DFT results

With r²SCAN+rVV10 with HSE06 band edges, we obtain for I4/mcm SrS2(100) grown on P4/nmm LaCuOS(102) a band offset VBM(SrS2) − VBM(LaCuOS) of 0.03 eV and a band offset CBM(SrS2) − CBM(LaCuOS) of -0.45 eV.